Simulation summary

one Sc_N substitutional defect at 4.3 Å depth under the TiN(100) surface, Sc moves off-site on relaxation; r2SCAN+rVV10 on rescaled rev-vdW-DF2 geometries (remark: the same calculation in rev-vdW-DF2 missed its lab check on pure metals); substitution energy (Sc taken from solid Sc, N returned to gaseous NH3 minus 3/2 H2) 10.60 eV
cubic Y2O3 in Ia-3, Zr on Y's site next to interstitial H, charge -1, spin 1/2, on the Y site with 6 O at a mean 2.28 Å, about C1 symmetry, nucleus: O with 1 Zr at 2.17 Å and 3 Y at 2.25 to 2.32 Å, 2.17 Å from the atom with the most spin; DD-PBE0 on HSE06 geometries; isotropic ¹⁷O hyperfine coupling a -7.07 MHz; axial ¹⁷O hyperfine coupling b (A∥ = a + 2b) -3.39 MHz; quadrupole coupling eQVzz/h of ¹⁷O -0.81 MHz; net spin on the atom (in its Voronoi cell) 0.057 electrons
amorphous In-Ga-Zn oxide (In:Ga:Zn = 1:2:1), O atom (bonded to 1 In, 2 Ga and 1 Zn; 2.83 Å from the defect) at interstitial H (charge -1; as H on metal; nearest metals Ga at 1.5 Å, Zn at 2.3 Å, Ga at 3.1 Å, Ga at 3.2 Å and Ga at 3.2 Å); r²SCAN (remark: not checked against measurements; a learned potential made the glass; usually not the lowest form at this charge; without the cell's charged background, about 0.2 eV higher per unit of positive charge; with the core hole its sign may differ); initial-state O 1s binding-energy shift (relative to its element's mean in the defect-free film) 0.69 eV; initial-state O 1s binding-energy shift (relative to the same atom without the defect) 0.07 eV
amorphous Ga-Zn oxide (Ga:Zn = 5:1), O atom (bonded to 3 Ga; 3.90 Å from the defect) at an O vacancy (charge 0; the missing O was bonded to 3 Ga; nearest metals Ga at 1.5 Å, Ga at 1.7 Å, Ga at 2.4 Å, Ga at 3.1 Å and Ga at 3.4 Å); r²SCAN (remark: such values missed their lab check; a learned potential made the glass); quadrupole coupling C_Q of ¹⁷O 6.22 MHz; field-gradient asymmetry η 0.35
Pca21 Al:ZrO2 (6.25% Al on the cation sublattice, 1.56% compensating V_O on the O sublattice, dopants filling adjacent (001) cation planes in sequence), Zr30Al2O63 supercell, cell shape and volume relaxed to zero stress; r2SCAN+rVV10 (remark: not checked against measurements); lattice constant a 5.259 Å; lattice constant b 5.049 Å; lattice constant c 5.072 Å
reaction SiCl* → Cl* + Si* on Ru/Si-terminated CsCl-type RuSi(110) precovered with 14.4 Si per nm², periodic surface cell of 0.97 square nanometres; harmonic transition-state theory on RPBE//rev-vdW-DF2 (remark: the surface itself rearranges; an adsorbed state may be short-lived; the barrier may be too high, as the path starts above the reactants' lowest state; the saddle has no imaginary mode on a rigid slab); log10 of the forward rate constant in s⁻¹ (200 °C) 2.0; log10 of the forward rate constant in s⁻¹ (300 °C) 3.9; log10 of the forward rate constant in s⁻¹ (400 °C) 5.3; log10 of the backward rate constant in s⁻¹ (300 °C, per site at unit coverages) 3.6
slab of Ge(111) whose top-layer atoms are each capped with one H, etch step (*Ge)SiH2F + HCl(g) → *GeH + SiH2ClF(g) (HCl breaking the last Si-Ge back bond), lateral cell size: 1.25 nm²; HSE06-D3(BJ)//r2SCAN+rVV10 with a CCSD(T) cluster correction (remark: not checked against measurements); adsorption energy before reaction (negative if bound) -0.23 eV; reaction energy (from the separated reactants to the separated products) -0.62 eV; reaction energy (from the separated reactants to the adsorbed products, before desorption) -0.85 eV; desorption energy of the gaseous product 0.22 eV
initially bare Si(100), with buckled dimers (p(2×2)), then modified (added Cl: 8.5 per nm²), recoil ejection of SiCl2 from the surface, kick along the outward normal to the group SiCl2 as a whole, which has 2 Si-Si bonds to the surface and whose Si lies 3.57 Å below the highest atom, 1.18 nm² cell at 0 K; r2SCAN molecular dynamics (remark: this method missed its lab check on differences between elements' cohesive energies; the threshold for a recoil of one of its atoms alone could be quite different); threshold recoil energy 6.06 eV; ratio of the threshold recoil energy to the frozen-atom removal energy 1.62
α-quartz GeO2 in P3121, Hf on Ge's site next to P on Ge's site, charge 0, spin 1/2, about C1 symmetry, nucleus: O with 2 Ge at 1.73 to 1.79 Å, 1.79 Å from the atom with the most spin, the higher in isotropic coupling's size of 2 such; HSE (remark: this charge is never the stable one); principal ¹⁷O hyperfine value (smallest in size) -116 MHz; principal ¹⁷O hyperfine value (middle in size) -117 MHz; principal ¹⁷O hyperfine value (largest in size) -151 MHz; core-polarization part of the isotropic ¹⁷O hyperfine coupling 6.57 MHz
formation of RuH(dmbd)(SH)(CO)2 by gas-phase oxidative addition of H2S to Ru(dmbd)(CO)2, dmbd: 2,3-dimethylbutadiene; transition-state theory with Eckart tunneling on ωB97M-V//ωB97X-D3(BJ) (remark: this method missed its lab check on rates; overstated, as the saddle lies below the reactants; may be far slower at low pressure); log10 of the reaction probability per collision (100 °C, high-pressure limit) -0.5; log10 of the reaction probability per collision (200 °C, high-pressure limit) -1.3; log10 of the reaction probability per collision (300 °C, high-pressure limit) -1.9; log10 of the reaction probability per collision (400 °C, high-pressure limit) -2.3
Zn_Al defect near the interface between amorphous Al2O3 and the amorphous InGaZnO4 beneath it, 4.9 Å into the amorphous Al2O3 from interface 2, at a site bonded to 5 O, Fermi level at the VBM of amorphous InGaZnO4, against hcp Zn and fcc Al; HSE (remark: one site in one model; a hybrid's energy for a metal is a doubtful reference; not checked against measurements); formation energy (charge +1) 4.85 eV; formation energy (charge 0) 5.93 eV; formation energy (charge -1) 7.15 eV
Hf on In's site near the interface of amorphous HfO2 on amorphous In3GaZn2O8, 6.6 Å into the amorphous In3GaZn2O8 from interface 1, at a site bonded to 6 O, Fermi level at the VBM of amorphous In3GaZn2O8, against hcp Hf and tetragonal In; HSE (remark: one site in one model; a hybrid's energy for a metal is a doubtful reference; not checked against measurements); formation energy (charge +1) -8.24 eV
beta-gallium(III) oxide, lithium-aluminum pair (Li_Ga–Al_Ga), charge 0, spin 1, on the Ga site with 4 O at a mean 1.84 Å and the Ga site with 6 O at a mean 2.00 Å, about C1 symmetry, nucleus: O with 2 Ga at 1.89 to 2.01 Å and 1 Li at 1.96 Å, with the most spin; r2SCAN on HSE06 geometries; quadrupole coupling eQVzz/h of ¹⁷O -10.5 MHz; net spin on the atom (in its Voronoi cell) 0.738 electrons
a-InZnO (In:Zn = 1:1), In atom (bonded to 5 O; to 6 O without the defect; 3.99 Å from the defect) at an O vacancy holding two H (charge +2; as one H on metal and a hydroxyl; the missing O was bonded to 3 In; nearest metals In at 1.9 Å, In at 2.3 Å, In at 2.7 Å, Zn at 3.3 Å and Zn at 3.4 Å); r²SCAN (remark: such values missed their lab check, which had only other elements; a learned potential made the glass; includes a lasting rearrangement of the glass); quadrupole coupling C_Q of ¹¹⁵In 335 MHz; field-gradient asymmetry η 0.19
wurtzite gallium(III) nitride, scandium-manganese pair (Sc_Ga–Mn_Ga), charge +1, spin 3/2, about Cs symmetry, nucleus: Ga with 4 N at 1.93 to 2.01 Å, 3.2 Å from the atom with the most spin, mean of 2 alike; r2SCAN on HSE06 geometries; quadrupole coupling eQVzz/h of ⁶⁹Ga 18.7 MHz; net spin on the atom (in its Voronoi cell) 0.008 electrons
GaAs in F-43m, interstitial O at the As core of the Frank partial of vacancy type, Burgers vector 1/3⟨111⟩, line along ⟨110⟩, fault plane (111), lowest core structure found, one defect per 16.0 Å of line; r²SCAN; distance from O to its nearest atom (in the bulk, charge 0) 1.75 Å; Löwdin charge of O (in the bulk, charge 0) -0.73 e; relaxation volume (in the bulk, charge 0) 13.2 Å³
amorphous Si3N4 substrate covered with NH2 at 4.3 per nm² and NH at 4.3 per nm², etch step (*N)2(*NH)Si(NH2) + HF(g) + NH3(g) → (*N)(*NH)SiF(NH2) + *NH + NH3(g) (HF breaking the Si-N back bond (to *N), with NH3 as the proton's relay), Si site, reactant r(Si-N) = 1.71, 1.71, 1.81, 1.85 Å, rupture of the 1.81 Å bond, A_cell = 1.16 nm²; r2SCAN+rVV10 (remark: its edge-sharing tetrahedra may be unusually reactive; one patch of a glass that a learned potential made; one site of one small amorphous model; the surface is metastable, as it has a lower form); zero-point correction to the reaction energy (from the separated reactants to the separated products) 0.16 eV
reaction H2* + Cl* → HCl* + H* on Al/Cu-terminated η2-CuAl(001) (axes b < c < a); rev-vdW-DF2 (remark: this method missed its lab check); activation barrier from the separately adsorbed reactants 1.79 eV
zinc blende Si0.5Ge0.5 in F-43m, No. 216, silicon-site cadmium, an ordered alloy, charge -1, spin 1/2, about Cs symmetry, nucleus: Si with 4 Ge at 2.39 to 2.41 Å, 6.2 Å from the atom with the most spin, mean of 2 alike; PBEsol on HSE06 geometries (remark: sensitive to the k-mesh); net spin on the atom (in its Voronoi cell) 0.025 electrons
a-InZnO (In:Zn = 1:2), O atom (bonded to 2 In and 2 Zn; 2.78 Å from the defect) at an O vacancy with two H 4.3 Å away (charge 0; as two H on metals; the missing O was bonded to 4 In; the metals nearest to the vacant site are In at 2.2 Å, In at 2.7 Å, In at 2.7 Å, In at 2.9 Å and Zn at 3.0 Å); r²SCAN (remark: not checked against measurements; a learned potential made the glass; includes a lasting rearrangement of the glass; with the core hole its sign may differ); initial-state O 1s binding-energy shift (relative to its element's mean in the defect-free film) 0.39 eV; initial-state O 1s binding-energy shift (relative to the same atom without the defect) 0.02 eV
reaction TiCpCl3* → Ti(cyclo[CCHCHCHCH])Cl3* + H* on Al-terminated Al3Ti(110) precovered with 17.1 H per nm², periodic surface cell of 1.4 square nanometres; harmonic transition-state theory on rev-vdW-DF2 (remark: this method missed its lab check on clean surfaces' barriers; the layer rearranges into a higher form than its reference, and a lower one may exist; the surface itself rearranges; the search may have missed a lower arrangement of the layer; may be too fast, as any rise to the separated fragments isn't counted); log10 of the forward rate constant in s⁻¹ (200 °C) 2.0; log10 of the forward rate constant in s⁻¹ (300 °C) 3.9; log10 of the forward rate constant in s⁻¹ (400 °C) 5.3
single interstitial Mn atom in a-HfO2, net charge +2, mean of the cells; r²SCAN (remark: a learned potential made the glass); Bader charge of Mn (at the transition state of migration) 1.43 e; net spin moment (at the transition state of migration) 5 μB; distance from Mn to its nearest atom (at the transition state of migration) 1.93 Å; strain energy of the glass (at the transition state of migration) 3.51 eV
N-doped Pca2₁ HfO2 with N substituting on 3.12% of the anion sublattice and compensating O vacancies on 1.56% of O sites, (001)-oriented film, 0% biaxial strain, Hf32O61N2 supercell; r2SCAN+rVV10; effective coordination number of Hf 6.7; mean bond length of Hf 2.131 Å; effective coordination number of O 3.4; mean bond length of O 2.130 Å; effective coordination number of N 3.8; mean bond length of N 2.120 Å
tantalum hemicarbide (Ta2C) in P-3m1, No. 164, cadmium diffusing by the vacancy mechanism, replacing tantalum, with a tantalum-site vacancy as its partner; r²SCAN (remark: not checked against measurements); solute-vacancy binding energy (positive if they attract) 1.12 eV